First-principles data

The Si_Zr[0] defect in zirconium ruthenium silicide ZrRu2Si2 [No. 139] (25-atom supercell, referenced to the pure elements) was studied in MACE-MPA-0 (machine-learned potential), where its defect formation energy equals 3.4 eV.
Al2BAs3(100) surface [No. 44] (11.2 Å thick) was studied in GGA-PBEsol, where its surface formation energy equals 0.7 J m⁻².